Compound & Case & Method & Mean length of its Si-O bonds to the surface (before the kick) [Å] & Mean Si-F bond length within the group (before the kick) [Å] & net Bader (AIM) charge on the group in the pre-recoil state [e] & net Bader charge of the kicked silicon atom prior to recoil [e] & Mean partial charge from Bader analysis on the oxygen attached to it before momentum transfer [e] \\
\hline
α-quartz SiO2(0001) with 9.7 geminal silanols per nm², then modified (OH replaced by F: 6.3 per nm²) & recoil ejection of SiF2 from the surface, COM kick to SiF₂ along the outward normal, 2 Si-O bonds to slab, group's Si at depth 1.28 Å from topmost atom, A_cell = 1.44 nm², T = 0 K & r2SCAN & 1.60 & 1.58 & 1.61 & 3.26 & -1.61 \\